Calculated properties

DD-PBE0 on HSE06 geometries gives the N–vacancy complex (N_O–V_Ga) in monoclinic Ga2O3 (charge -1, spin 1/2, on the Ga site with 4 O at a mean 1.84 Å and the O site with 3 Ga at a mean 1.87 Å, about C1 symmetry, nucleus: N with 1 O at 1.34 Å and 2 Ga at 1.93 to 2.12 Å, part of the defect and with the most spin) (remark: this charge is never the stable one) an isotropic ¹⁴N hyperfine coupling a of 31.8 MHz, an axial ¹⁴N hyperfine coupling b (A∥ = a + 2b) of 34.7 MHz, a quadrupole coupling eQVzz/h of ¹⁴N of -4.61 MHz and a net spin on the atom (in its Voronoi cell) of 0.669 electrons. r²SCAN on HSE06 geometries predicts that an oxygen–silicon divacancy (V_O–V_Si) in orthorhombic Si2N2O [No. 36] (charge -3, spin 1/2, about C1 symmetry, nucleus: N with 3 Si at 1.72 to 1.74 Å, 1.74 Å from the atom with the most spin) (remark: in a test radical the isotropic part was over 25% off the all-electron value) has an isotropic ¹⁴N hyperfine coupling a of 25.0 MHz and an axial ¹⁴N hyperfine coupling b (A∥ = a + 2b) of 3.27 MHz. PBEsol on HSE06 geometries predicts that a Ni interstitial defect (Ni_i) in wurtzite GaN [No. 186] (charge +2, spin 1, about C3v symmetry, nucleus: N with 4 Ga at 2.01 to 2.06 Å and 1 Ni at 2.08 Å, 2.08 Å from the atom with the most spin, mean of 3 alike) has an isotropic ¹⁴N hyperfine coupling a of 9.10 MHz, an axial ¹⁴N hyperfine coupling b (A∥ = a + 2b) of 2.40 MHz, a quadrupole coupling eQVzz/h of ¹⁴N of 1.07 MHz and a net spin on the atom (in its Voronoi cell) of 0.085 electrons. r²SCAN on HSE06 geometries predicts that an O interstitial defect (O_i) in beta-Si3N4 [No. 176] (charge -1, spin 1/2, about Cs symmetry, nucleus: N with 3 Si at 1.70 to 1.77 Å, 2.52 Å from the atom with the most spin, mean of 2 alike) (remark: this charge is never the stable one; in a test radical the isotropic part was over 25% off the all-electron value) has an isotropic ¹⁴N hyperfine coupling a of -1.47 MHz and an axial ¹⁴N hyperfine coupling b (A∥ = a + 2b) of 0.29 MHz. DD-PBE0 on HSE06 geometries gives N on C's site next to a vacancy of C in C [Fd-3m] (charge -2, spin 1/2, about Cs symmetry, nucleus: N with 3 C at 1.46 Å, part of the defect, 2.73 Å from the atom with the most spin) an isotropic ¹⁴N hyperfine coupling a of -2.30 MHz, an axial ¹⁴N hyperfine coupling b (A∥ = a + 2b) of -0.17 MHz, a quadrupole coupling eQVzz/h of ¹⁴N of -7.38 MHz and a net spin on the atom (in its Voronoi cell) of 0.005 electrons. PBEsol on HSE06 geometries predicts that interstitial H next to interstitial H in wurtzite AlN [P63mc] (charge -1, spin 1/2, about C3v symmetry, nucleus: N with 4 Al at 1.84 to 1.92 Å, 2.14 Å from the atom with the most spin, mean of 3 alike) (remark: this charge is never the stable one) has an isotropic ¹⁴N hyperfine coupling a of 18.7 MHz, an axial ¹⁴N hyperfine coupling b (A∥ = a + 2b) of 4.70 MHz, a quadrupole coupling eQVzz/h of ¹⁴N of -0.44 MHz and a net spin on the atom (in its Voronoi cell) of 0.089 electrons. DFT-HSE06 predicts that the As–N complex (As_Si–N_O) in quartz (SiO2) [No. 154] (charge +1, spin 1/2, about C1 symmetry, nucleus: N with 1 As at 1.76 Å and 1 Si at 1.76 Å, part of the defect and with the most spin) has an isotropic ¹⁴N hyperfine coupling a of 26.1 MHz, an axial ¹⁴N hyperfine coupling b (A∥ = a + 2b) of 41.1 MHz, a quadrupole coupling eQVzz/h of ¹⁴N of -5.36 MHz, a field-gradient asymmetry η of 0.61, a net spin on the atom (in its Voronoi cell) of 0.886 electrons and a net s spin on the atom (in its PAW sphere) of 0.020 electrons. r²SCAN on HSE06 geometries predicts that N on O's site next to a vacancy of Al in alpha-Al2O3 [R-3c] (charge -1, spin 1/2, about C1 symmetry, nucleus: N with 1 O at 1.42 Å and 2 Al at 2.00 to 2.01 Å, part of the defect and with the most spin) (remark: in a test radical the isotropic part was over 25% off the all-electron value) has an isotropic ¹⁴N hyperfine coupling a of 72.0 MHz and an axial ¹⁴N hyperfine coupling b (A∥ = a + 2b) of 44.2 MHz. DFT-HSE06 gives the N–Si complex (N_O–Si_Ga) in monoclinic ZnGaInO4 [No. 10] (Ga and Zn ordered in rows, charge +1, spin 1/2, on the O site with 2 Ga and 2 Zn at a mean 2.03 Å, about C1 symmetry, nucleus: N with 1 Si at 1.76 Å, 1 Ga at 1.99 Å and 1 Zn at 2.04 Å, part of the defect and with the most spin) an isotropic ¹⁴N hyperfine coupling a of 33.3 MHz, an axial ¹⁴N hyperfine coupling b (A∥ = a + 2b) of 39.1 MHz, a quadrupole coupling eQVzz/h of ¹⁴N of 4.30 MHz, a field-gradient asymmetry η of 0.36, a net spin on the atom (in its Voronoi cell) of 0.826 electrons and a net s spin on the atom (in its PAW sphere) of 0.023 electrons. PBEsol on HSE06 geometries predicts that the N–vacancy complex (N_O–V_O) in orthorhombic HfO2 [No. 29] (charge 0, spin 1/2, on the O site with 3 Hf at a mean 2.10 Å and the O site with 4 Hf at a mean 2.18 Å, about C1 symmetry, nucleus: N with 4 Hf at 2.07 to 2.21 Å, part of the defect, 4.47 Å from the atom with the most spin) (remark: the electron may be partly the host's own) has an isotropic ¹⁴N hyperfine coupling a of 3.69 MHz, an axial ¹⁴N hyperfine coupling b (A∥ = a + 2b) of 1.78 MHz and a net spin on the atom (in its Voronoi cell) of 0.061 electrons. r²SCAN on HSE06 geometries predicts that N on C's site next to a vacancy of C in 4H-SiC [P63mc] (4H polytype, charge 0, spin 1/2, on the hexagonal site of C and the quasi-cubic site of C, about Cs symmetry, nucleus: N with 3 Si at 1.79 to 1.80 Å, part of the defect, 3.62 Å from the atom with the most spin) (remark: in a test radical the isotropic part was over 25% off the all-electron value) has an isotropic ¹⁴N hyperfine coupling a of -2.51 MHz and an axial ¹⁴N hyperfine coupling b (A∥ = a + 2b) of -0.18 MHz. PBEsol on HSE06 geometries gives the B self-interstitial (B_i) in c-BN (charge +2, spin 1/2, about C3v symmetry, nucleus: N with 5 B at 1.48 to 1.71 Å, 1.48 Å from the atom with the most spin, mean of 3 alike) (remark: this charge is never the stable one) an isotropic ¹⁴N hyperfine coupling a of 6.13 MHz, an axial ¹⁴N hyperfine coupling b (A∥ = a + 2b) of 2.37 MHz, a quadrupole coupling eQVzz/h of ¹⁴N of -1.03 MHz and a net spin on the atom (in its Voronoi cell) of 0.042 electrons.